Calculated properties

compound, system, theory, remark, result
a free-standing (011) film of 8 cation layers cut from polar orthorhombic (Pca21) ZrO2, "polar axis c, with 1 × (F⁻ added on the positive face and H⁺ added on the negative face) per 38 Å² cell", LDA on r²SCAN+rVV10 geometries, not checked against measurements, "E_surf (mean of both faces, relative to the crystal and free HF at 0 K) 1.09 J/m²; total energy referenced to the bulk monoclinic (P21/c) crystal and isolated HF molecules at T = 0 K 363.4 meV per cation; bulk energy of the parent phase with respect to monoclinic P21/c bulk 40.1 meV per cation"
the reaction SiI3* → SiI2* + I* on Si-terminated C49-TiSi2(021) (axes a < c < b), -, rev-vdW-DF2, this method missed its lab check; the surface itself rearranges; an adsorbate has partly split; DFT didn't follow the whole path; the saddle is mainly another motion than the bond's breaking, transition-state energy relative to the adsorbed reactant 0.02 eV
gas-phase ion-pair formation e⁻ + TiCl3(NEtMe) → TiCl3⁻ + NEtMe⁺ (rearranged) + e⁻, -, B2GP-PLYP-D3(BJ)//ωB97X-D3(BJ), not checked against measurements, reaction threshold energy from thermochemistry at 0 K 6.58 eV
α-AlF3(01-12) with one added AlF3 unit, "reaction Al(acac)* + F* + Sn(acac)2(g) → Al(acac)2* + SnF(acac)(g) at the added Al atom (originally bonded to 5 F), 1.92 nm² cell", RPBE//r²SCAN+rVV10, not checked against measurements; a state may be metastable, reaction energy of the ligand's uptake -1.19 eV
gaseous AlMe(NMe2), name: (dimethylamido)(methyl)aluminium, ωB97M-V without VV10//ωB97X-D3(BJ), not checked against measurements, mean static electronic polarisability 13.2 Å³
NH3 on Cp-precovered Ru(0001) (1.3 Cp/nm²), in-plane cell area 1.59 nm², RPBE//rev-vdW-DF2, the same calculation in rev-vdW-DF2 missed its lab check on clean surfaces; the clean surface's cell may differ in width, adsorption energy penalty vs. the clean surface (positive = weaker binding) 0.18 eV
homogeneous gas-phase protolytic reaction between Al(CH3)2Cl and HCl producing Al(CH3)Cl2 and CH4, -, ωB97X-D3(BJ), -, length of the reacting Al–C bond in the first reactant 1.94 Å; Mayer bond index for the Al-C bond that reacts in the first reactant 1.10; Hirshfeld partial charge on the Al atom of the first reactant 0.58 e; internuclear distance of the reacting H–Cl bond in the second reactant 1.28 Å; MBO of the reacting H–Cl bond in reactant 2 0.99
bare Mo(110), "C atom (bonded to 2 H, C and Zn) of intact adsorbed ZnEt2, coverage 0.89 per nm²", PBEsol ΔSCF on r²SCAN+rVV10 geometries, "not checked against measurements; at best metastable, as a reacted form is lower", "core-level C 1s binding-energy shift (relative to C bonded to 2 H, C and Zn in gaseous ZnEt2, after adding the adsorbate-free surface's work function) -1.61 eV"
2H-WSe2, Se-site Bi, DD-RSH-CAM, this method missed its lab check on levels, "spectral width of the emission at room temperature (e⁻ capture, initial q = 0) 0.17 eV"
"amorphous Si3N4 with 4.3 NH2 and 4.3 NH per nm², carrying the product of N-H* + MoCl5 → N-MoCl4* + HCl", "reaction MoCl4* + H2 → MoHCl3* + HCl, 1.16 nm² cell", r²SCAN+rVV10, its edge-sharing tetrahedra may be unusually reactive; one patch of a glass that a learned potential made; the precursor's own reaction is doubtful; the slab has a lower form, "d_Mo-H (new bond, product state) 1.65 Å"
"aqueous cleavage of the Si-C bond of SiF-CH2 at a corner of the cage Si4(CH2)6, whose other corners bear H (a cluster model of SiC) by water", "neat H₂O, associative path, 3 added explicit H₂O", ωB97M-V/C-PCM//B3LYP-D4, "this method missed its lab check; in ωB97M-V/SMD it lies below a neighboring minimum, so is no barrier from that side", "relative Gibbs energy of TS2 (2 H transfers, 25 °C, separated reactants = 0) 156.7 kJ mol⁻¹"
P-3m1 Pt2Al3(01-12) with one adsorbed N atom per cell, surface area per cell: 151 Å², r2SCAN, -, "avg. Al-N bond length, deposit–substrate 1.86 Å; avg. Pt-N bond length, deposit–substrate 2.37 Å"